Simulation summary

Calculations on Ca2MnWO6 [P21/c] with r2SCAN+U yield an average frequency weighted by the Ca partial VDOS of 210 cm^-1, an average frequency weighted by the Mn partial VDOS of 197 cm^-1, an average frequency weighted by the W partial VDOS of 189 cm^-1 and an average frequency weighted by the O partial VDOS of 422 cm^-1.
With r2SCAN+U, we obtain for Cl9KW3 [P-31m, #162] an average frequency weighted by the K partial VDOS of 69 cm^-1, an average frequency weighted by the W partial VDOS of 127 cm^-1 and an average frequency weighted by the Cl partial VDOS of 203 cm^-1.
Calculations on CaMg3O12Si4 [C2, #5] with DFT (r2SCAN) yield an average frequency weighted by the Ca partial VDOS of 234 cm^-1, an average frequency weighted by the Mg partial VDOS of 322 cm^-1, an average frequency weighted by the Si partial VDOS of 592 cm^-1 and an average frequency weighted by the O partial VDOS of 517 cm^-1.
Calculations on Ba3CrSn2O9 [C2/m] with r2SCAN+U yield an average frequency weighted by the Ba partial VDOS of 117 cm^-1, an average frequency weighted by the Cr partial VDOS of 292 cm^-1, an average frequency weighted by the Sn partial VDOS of 216 cm^-1 and an average frequency weighted by the O partial VDOS of 378 cm^-1.
With DFT (r2SCAN), we obtain for Cs2H4Pt [P42/mnm, #136] an average frequency weighted by the Cs partial VDOS of 52 cm^-1, an average frequency weighted by the Pt partial VDOS of 75 cm^-1 and an average frequency weighted by the H partial VDOS of 1066 cm^-1.
With DFT (r2SCAN), we obtain for Na6CoSe4 [P63mc] an average frequency weighted by the Na partial VDOS of 149 cm^-1, an average frequency weighted by the Co partial VDOS of 168 cm^-1 and an average frequency weighted by the Se partial VDOS of 116 cm^-1.
Calculations on Cu2MgO3 [Pmmn] with DFT (r2SCAN) yield an average frequency weighted by the Cu partial VDOS of 209 cm^-1, an average frequency weighted by the Mg partial VDOS of 320 cm^-1 and an average frequency weighted by the O partial VDOS of 420 cm^-1.
Calculations on O7Tl4V2 [P-3m1, #164] with DFT (r2SCAN) yield an average frequency weighted by the Tl partial VDOS of 50 cm^-1, an average frequency weighted by the V partial VDOS of 405 cm^-1 and an average frequency weighted by the O partial VDOS of 379 cm^-1.
Calculations on As3CsZn4 [P4/mmm, #123] with DFT (r2SCAN) yield an average frequency weighted by the Cs partial VDOS of 54 cm^-1, an average frequency weighted by the Zn partial VDOS of 121 cm^-1 and an average frequency weighted by the As partial VDOS of 143 cm^-1.
With r2SCAN+rVV10, we obtain for CaSn4Te5 [Immm] an average frequency weighted by the Ca partial VDOS of 156 cm^-1, an average frequency weighted by the Sn partial VDOS of 71 cm^-1 and an average frequency weighted by the Te partial VDOS of 85 cm^-1.
Calculations on CsMgH3 [R-3m] with DFT (r2SCAN) yield an average frequency weighted by the Cs partial VDOS of 65 cm^-1, an average frequency weighted by the Mg partial VDOS of 238 cm^-1 and an average frequency weighted by the H partial VDOS of 841 cm^-1.
Calculations on Be3Ge3Mn4O12S [P-43n, #218] with r2SCAN+U yield an average frequency weighted by the Be partial VDOS of 660 cm^-1, an average frequency weighted by the Mn partial VDOS of 192 cm^-1, an average frequency weighted by the Ge partial VDOS of 304 cm^-1, an average frequency weighted by the O partial VDOS of 490 cm^-1 and an average frequency weighted by the S partial VDOS of 240 cm^-1.
Calculations on CaNiP4O12 [C2/c] with r2SCAN+U yield an average frequency weighted by the Ca partial VDOS of 231 cm^-1, an average frequency weighted by the Ni partial VDOS of 212 cm^-1, an average frequency weighted by the P partial VDOS of 642 cm^-1 and an average frequency weighted by the O partial VDOS of 531 cm^-1.
With DFT (r2SCAN), we obtain for tetragonal BaCu2S2 an average frequency weighted by the Ba partial VDOS of 80 cm^-1, an average frequency weighted by the Cu partial VDOS of 94 cm^-1 and an average frequency weighted by the S partial VDOS of 222 cm^-1.
Calculations on β-BiKSe2 with r2SCAN+rVV10 yield an average frequency weighted by the K partial VDOS of 120 cm^-1, an average frequency weighted by the Bi partial VDOS of 72 cm^-1 and an average frequency weighted by the Se partial VDOS of 117 cm^-1.
Calculations on B4Rh5Sr2 [Fmmm, #69] with DFT (r2SCAN) yield an average frequency weighted by the Sr partial VDOS of 130 cm^-1, an average frequency weighted by the Rh partial VDOS of 177 cm^-1 and an average frequency weighted by the B partial VDOS of 465 cm^-1.
Calculations on AuF4Sr [I4/mcm, #140] with DFT (r2SCAN) yield an average frequency weighted by the Sr partial VDOS of 143 cm^-1, an average frequency weighted by the Au partial VDOS of 109 cm^-1 and an average frequency weighted by the F partial VDOS of 252 cm^-1.
Calculations on Br2Fe2O5Sr3 [I4/mmm, #139] with r2SCAN+U+rVV10 yield an average frequency weighted by the Sr partial VDOS of 132 cm^-1, an average frequency weighted by the Fe partial VDOS of 263 cm^-1, an average frequency weighted by the O partial VDOS of 378 cm^-1 and an average frequency weighted by the Br partial VDOS of 109 cm^-1.
With r2SCAN+U, we obtain for farringtonite-type Co3O8P2 [P21/c, #14] an average frequency weighted by the Co partial VDOS of 206 cm^-1, an average frequency weighted by the P partial VDOS of 641 cm^-1 and an average frequency weighted by the O partial VDOS of 514 cm^-1.
Calculations on Ba2Cl7Gd [P21/c, #14] with r2SCAN+rVV10 yield an average frequency weighted by the Ba partial VDOS of 82 cm^-1, an average frequency weighted by the Gd partial VDOS of 110 cm^-1 and an average frequency weighted by the Cl partial VDOS of 158 cm^-1.
Calculations on MnO6PtTe [P-31c, #163] with r2SCAN+U yield an average frequency weighted by the Mn partial VDOS of 170 cm^-1, an average frequency weighted by the Pt partial VDOS of 204 cm^-1, an average frequency weighted by the Te partial VDOS of 252 cm^-1 and an average frequency weighted by the O partial VDOS of 480 cm^-1.
With DFT (r2SCAN), we obtain for SrBe2N2 [I4/mcm] an average frequency weighted by the Sr partial VDOS of 139 cm^-1, an average frequency weighted by the Be partial VDOS of 689 cm^-1 and an average frequency weighted by the N partial VDOS of 515 cm^-1.
With DFT (r2SCAN), we obtain for CaF4Mg [C2/c, #15] an average frequency weighted by the Ca partial VDOS of 236 cm^-1, an average frequency weighted by the Mg partial VDOS of 336 cm^-1 and an average frequency weighted by the F partial VDOS of 289 cm^-1.
Calculations on Sn(AsO4)F [Pnma] with DFT (r2SCAN) yield an average frequency weighted by the Sn partial VDOS of 214 cm^-1, an average frequency weighted by the As partial VDOS of 339 cm^-1, an average frequency weighted by the O partial VDOS of 468 cm^-1 and an average frequency weighted by the F partial VDOS of 299 cm^-1.
With r2SCAN+rVV10, we obtain for FIO2 [P212121, #19] an average frequency weighted by the I partial VDOS of 198 cm^-1, an average frequency weighted by the O partial VDOS of 408 cm^-1 and an average frequency weighted by the F partial VDOS of 282 cm^-1.
Calculations on AlBrPo [P21/c, #14] with r2SCAN+rVV10 yield an average frequency weighted by the Al partial VDOS of 284 cm^-1, an average frequency weighted by the Po partial VDOS of 76 cm^-1 and an average frequency weighted by the Br partial VDOS of 90 cm^-1.
Calculations on BGd3O9W [P63, #173] with DFT (r2SCAN) yield an average frequency weighted by the Gd partial VDOS of 133 cm^-1, an average frequency weighted by the W partial VDOS of 200 cm^-1, an average frequency weighted by the B partial VDOS of 915 cm^-1 and an average frequency weighted by the O partial VDOS of 458 cm^-1.
With DFT (r2SCAN), we obtain for CaO9Ti4 [P4/n, #85] an average frequency weighted by the Ca partial VDOS of 213 cm^-1, an average frequency weighted by the Ti partial VDOS of 346 cm^-1 and an average frequency weighted by the O partial VDOS of 440 cm^-1.
With DFT (r2SCAN), we obtain for Pb3O4 [P42/mbc] an average frequency weighted by the Pb partial VDOS of 103 cm^-1 and an average frequency weighted by the O partial VDOS of 360 cm^-1.
Calculations on BaSr2CaSe4 [P2/m] with r2SCAN+rVV10 yield an average frequency weighted by the Ba partial VDOS of 100 cm^-1, an average frequency weighted by the Sr partial VDOS of 116 cm^-1, an average frequency weighted by the Ca partial VDOS of 147 cm^-1 and an average frequency weighted by the Se partial VDOS of 119 cm^-1.
With DFT (r2SCAN), we obtain for NaO4PrTi [P4/nmm, #129] an average frequency weighted by the Na partial VDOS of 148 cm^-1, an average frequency weighted by the Pr partial VDOS of 143 cm^-1, an average frequency weighted by the Ti partial VDOS of 364 cm^-1 and an average frequency weighted by the O partial VDOS of 395 cm^-1.
With r2SCAN+U, we obtain for BiCa2CrO6 [Cmc21, #36] an average frequency weighted by the Ca partial VDOS of 208 cm^-1, an average frequency weighted by the Bi partial VDOS of 115 cm^-1, an average frequency weighted by the Cr partial VDOS of 381 cm^-1 and an average frequency weighted by the O partial VDOS of 400 cm^-1.